* Ag2AuIn [P4/mmm, No. 123]: SevenNet-0 (machine-learned potential) cell volume per atom 18.9 Å^3/atom